First-principles data

We ran PBE+D3(BJ) on trigonal zirconium(IV) selenide (P-3m1, No. 164) (remark: doubtful) and found that its shear modulus (Hill average) is 27.12 GPa, its Young's modulus (Hill average) is 64.36 GPa, its elastic constant C11 is 112.5 GPa, its elastic constant C12 is 22.11 GPa, its elastic constant C13 is 6.58 GPa and its elastic constant C33 is 46.14 GPa.

When orthorhombic Sr2SnPbO6 (Pmm2, No. 25) is calculated with PBEsol, the volume is 14 Å³/atom.